[DFT (PBEsol)] wurtzite ZnS with Cd on 50% of the cation sites, stress-free, one quasi-random Zn24Cd24S48 cell, single domain (remark: not checked against measurements): stress-form piezoelectric constant (e33) = 0.32 C/m2, stress-form piezoelectric constant (e31) = -0.20 C/m2, stress-form piezoelectric constant (e15) = -0.15 C/m2, substrate-clamped piezoelectric coefficient (e31,f) = -0.33 C/m2
[DFT (PBEsol)] amorphous SiO2 with 4.1 OH per nm², band of the scissor of CH2 bonded to C and Si (one mode per cell) at the reacting site before the step O-H* + O-Si(nPr)Cl2* → (O)2Si(nPr)Cl* + HCl (earlier: Si(nPr)Cl3 binds at O-H and loses Cl as HCl), 1.5 nm² cell (remark: such values missed their lab check in r2SCAN+rVV10; one small patch, and a learned potential made the glass): harmonic frequency = 1358 cm^-1
[r2SCAN molecular dynamics] WS2, recoiling S atom, 2H polytype, bonded to 3 W, 150-atom cell at 0 K, at r2SCAN+rVV10's lattice, kicked about 3° off [10-10], 65° from pointing at a bonded neighbour, on a line that passes 1.4 Å from the W atom 3.7 Å ahead, one trajectory after a recoil of 24.8 eV (remark: may be off, as a trajectory didn't conserve energy well): t(E_pot,max) = 80.9 fs, recoil atom displacement at peak potential energy = 5.13 angstrom, minimum S–S pair separation r_min attained in the simulation box = 1.73 angstrom, minimum S–W pair separation r_min attained in the simulation box = 1.97 angstrom, minimum W–W pair separation r_min attained in the simulation box = 2.71 angstrom
[r2SCAN molecular dynamics] (110) face of tungsten, initially clean, with 14.2 O per nm² added, one impact of a neutral 15 eV Ar atom, incident along the normal, on a line that passes 1.43 Å from O 1.2 Å above the top and 1.75 Å from O 1.2 Å above the top, slab at 0 K, at the moment of the greatest force on the projectile (remark: one trajectory, not a mean): projectile force F_proj = 17.1 eV/Å, projectile–nearest W distance = 1.99 angstrom, height of the topmost host atom minus that of the projectile = -1.62 angstrom, E_k(projectile) = 0.17 eV
[HSE06 on r2SCAN+rVV10 geometries] polar orthorhombic (Pca21) HfO2 with La on 3.12% of the cation sites and H on 1.56% of the anion sites, stress-free, one quasi-random Hf31LaO63H cell, uniform polarization reversal with the polar and spacer layers swapping roles (remark: another path to the same state is lower): theoretical electronic band gap (at the transition state) = 6.25 eV
[rev-vdW-DF2] Rh(CH2CHCHCH2)Cp adsorbed on Rh(100) (remark: this method missed its lab check on binding energies; an adsorbate's ring lies on the surface, and has nearly left its metal): adsorption Gibbs free energy ΔG_ads(T, p) at T = 200 °C and p = 10 Pa, harmonic approximation = -2.72 eV, adsorption Gibbs free energy ΔG_ads(T, p) at T = 300 °C and p = 10 Pa, harmonic approximation = -2.43 eV, adsorption Gibbs free energy ΔG_ads(T, p) at T = 400 °C and p = 10 Pa, harmonic approximation = -2.14 eV
[r2SCAN+rVV10 on r2SCAN geometries] Ir (iridium) (Fm3̄m), (100) cleavage with H occupying interstitial sites on the fracture plane, 13.54 H atoms/nm² (1 per primitive in-plane cell), charge-neutral supercell, cleaved between atomic layers 1.92 Å apart: segregation energy per H atom from the bulk to the relaxed fracture surface (negative for an embrittler) = -1.93 eV, relative shift of the relaxed separation work from the pure-crystal value = -57.6 %
[LC-ωPBE] three-coordinated Si defect (2 × Si, 1 × O neighbors) near the interface of Si(001) with Al₂O₃, 0.6 Å into the Si from interface 2, the lower (001) face of Si against Al2O3, total charge 0, reaction: Si• + NH3 → Si-NH2 + H (remark: one path at one site in one model; the bonds that change differ from those named; the released atom ends up bonded, not free; not checked against measurements): E_TS − E(DB⁰) − E(NH₃, gas) = 1.09 eV, E_FS relative to neutral DB + NH₃(g) = -0.12 eV
[one-shot HSE06 on r2SCAN+rVV10 orbitals and geometries] vacuum-separated ZrO₂ (101) slab containing 6 cation planes and constructed from the tetragonal structure (space group P42/nmc), indexed on a 3.6 × 3.6 × 5.2 Å cell, with 2 H2O taken up on each face, doped with 1 La for Zr and 1 interstitial H per 45 Å² cell, dopants in the second cation layer (remark: the same calculation in r2SCAN+rVV10 missed its lab check): ΔE_seg referenced to the film's central layers (negative if exothermic) = -0.496 eV per La
[r2SCAN+rVV10//rev-vdW-DF2] the reaction Si3H8* → SiH3SiH2* + SiH3* on Si-terminated TaSi2(10-12) precovered with 7.9 CH3 per nm², 1.53 nm² cell (remark: the same calculation in rev-vdW-DF2 missed its lab check on clean surfaces' barriers; the surface itself rearranges; the layer rearranges into a lower form than its reference; an adsorbed state may be short-lived; it may split as it lands; the layer has a lower arrangement that the search missed; counts from the reactant's rearranged layer; the top may be too high, as its layer is in a higher form than the reactant's; further bonds break past the saddle): activation energy from the adsorbed reactant = 1.10 eV
[DFT (PBEsol)] individual Na atom on the (0001) surface of Ti (remark: the same calculation in r2SCAN+rVV10 missed its lab check on barriers; a barrier under about 0.01 eV isn't resolved; the program warned about an electronic state): E_a for hopping along the fast-diffusion direction = 0.003 eV
[r2SCAN ΔSCF on r2SCAN+rVV10 geometries] clean (100) surface of copper, C atom (in C2H6N; bonded to 3 H and N; one of 2 alike) of the adsorbed product of the step Ti(NMe2)4 → Ti(NMe2)3* + NMe2*, θ = 0.99 nm⁻² (remark: not checked against measurements; the product may have lower forms): core-level C 1s binding-energy shift (relative to C bonded to 3 H and N in gaseous Ti(NMe2)4, a mean over 8 such atoms, after adding the adsorbate-free surface's work function) = -1.00 eV, initial-state part of the C 1s shift (relative to C bonded to 3 H and N in gaseous Ti(NMe2)4, a mean over 8 such atoms, after adding the adsorbate-free surface's work function) = 1.19 eV, final-state (screening) part of the C 1s shift (relative to C bonded to 3 H and N in gaseous Ti(NMe2)4, a mean over 8 such atoms, after adding the adsorbate-free surface's work function) = -2.19 eV
[r2SCAN + one-dimensional multiphonon theory with HSE06 coupling] w-aluminium nitride, vanadium substituting for Al, total spin moment of 1 μB in the +1 charge state and 2 μB in the 0 charge state (remark: other routes probably dominate; depends on where the coupling is taken; such values missed their lab check badly, and real capture can be far faster): hole capture cross-section σ_p at 300 K via direct multiphonon emission, defect charge q = 0 before capture = 5e-21 cm²
[harmonic transition-state theory on rev-vdW-DF2] reaction cyclo[CH2CHCHCHCHCH]* → C6H6* + H* on Al/Ru-terminated RuAl(110) (remark: this method missed its lab check on barriers): log₁₀ of the forward rate constant k_f (s⁻¹) at 200 °C = 8.2, log₁₀ of the forward rate constant k_f (s⁻¹) at 300 °C = 9.1, log₁₀ of the forward rate constant k_f (s⁻¹) at 400 °C = 9.8, log10(k_rev/s⁻¹) at 300 °C, per site at unit coverages = 3.8
[PBEsol ΔSCF on HSE06 geometries] SiO₂/4H-SiC(112̄0) interface, O atom (bonded to 2 Si at 1.61 Å with an angle of 164°; 2.0 Å from the defect's centre; 4.1 Å into the amorphous SiO2 from the interface) at an O vacancy (charge 0; 4.4 Å into the amorphous SiO2 from the interface) in a stack (remark: atoms' shifts narrowly missed their lab check; one small model of the interface): O 1s CLS vs. mean BE inside defect-free a-SiO₂ = -0.15 eV, oxygen 1s chemical shift excluding final-state screening, referred to the average photoemission line inside the amorphous SiO₂ film without the defect = 0.08 eV, ΔBE(O 1s), final-state component, w.r.t. avg. BE inside defect-free a-SiO₂ = -0.23 eV
[ωB97X-D3(BJ)] the transition state of the gas-phase ligand exchange PtH(CH3)(cod) + SiH4 → PtH2(cod) + SiH3CH3, singlet path, step 2 of 2; cod: 1,5-cyclooctadiene: imag. freq. (abs. value) = 295 cm^-1, length of the additional Pt-Si bond between the two reactants = 2.49 angstrom, Mayer bond order of the additional Pt–Si bond between the two reactants = 0.49, Hirshfeld charge of the first reactant fragment = 0.19 e